First-principles data

According to MACE-MPA-0 (machine-learned potential), MgNb2O6 (P-421m) has an energy relative to the P42/mnm order of -1.479 meV/atom.
At the DFT (PBEsol) level, MgAs₂O₆ (P-42₁m, No. 113) shows an energy relative to the P42/mnm order of 76.06 meV/atom.